Simulation summary

According to DFT (PBEsol), ZnHg4Se2Te3 (I-4m2) (+1% biaxial strain in the (001) plane, other dimensions held) has an E_strained − E_unstrained of 1.795 meV/atom and an average of the two in-plane principal stresses (tension taken as positive) of 0.952 GPa. According to rVV10, AgSb2F12 (P-1) (-1.6% biaxial strain in the (001) plane) has an E_strained − E_unstrained of 0.869 meV/atom and an average of the two in-plane principal stresses (tension taken as positive) of -0.560 GPa. According to DFT (r2SCAN), LuGa₂Al₂ (I4/mmm, tetragonal) (-1% (001) biaxial strain) has an E_strained − E_unstrained of 1.947 meV/atom and an average of the two in-plane principal stresses (tension taken as positive) of -1.598 GPa. At the PET-OMAD-S (machine-learned potential) level, SrPtPb (P213) (+1.5% biaxial strain in the (001) plane) shows an E_strained − E_unstrained of 2.986 meV/atom and an average of the two in-plane principal stresses (tension taken as positive) of 1.039 GPa. According to PET-OMat-S (machine-learned potential), alpha-MoB (uniaxial [001] strain of +1%) has an E_strained − E_unstrained of 1.160 meV/atom and a uniaxial stress σ (positive in tension) of 3.517 GPa. At the PET-OMAD-S (machine-learned potential) level, NiPtBi3 (P21/m) (+0.75% uniaxial strain along [001]) shows an E_strained − E_unstrained of 0.213 meV/atom and a uniaxial stress σ (positive in tension) of 0.412 GPa. At the DFT (PBEsol) level, stannite Cu₂CdSnS₄ (I4̄2m, tetragonal) (+1% strain along the [110] axis, no transverse cell relaxation) shows an E_strained − E_unstrained of 0.664 meV/atom and a uniaxial stress σ (positive in tension) of 1.184 GPa. At the DFT (PBEsol) level, CuAuInAlTe₄ (I4̄, tetragonal) (+0.8% (110) biaxial strain) shows an E_strained − E_unstrained of 1.037 meV/atom and an average of the two in-plane principal stresses (tension taken as positive) of 0.711 GPa. According to PET-OMat-S (machine-learned potential), hexagonal YSi₂ ([11̄00], [112̄0] shear strain component = +1.12%) has an E_strained − E_unstrained of 0.017 meV/atom and a τ_shear of 0.014 GPa. According to SevenNet-0 (machine-learned potential), Ag (Fm-3m) (+0.75% biaxial strain in the (110) plane) has an E_strained − E_unstrained of 0.553 meV/atom and an average of the two in-plane principal stresses (tension taken as positive) of 0.656 GPa. According to GFN1-xTB (tight binding), CoNiSi2 (Pmc21) (+0.5% biaxial strain in the (001) plane) has an E_strained − E_unstrained of 0.368 meV/atom and an average of the two in-plane principal stresses (tension taken as positive) of 0.760 GPa. At the r2SCAN+D3(BJ) level, Te2Se (R3m) (+2.4% biaxial strain in the (0001) plane) shows an E_strained − E_unstrained of 8.000 meV/atom and an average of the two in-plane principal stresses (tension taken as positive) of 1.687 GPa.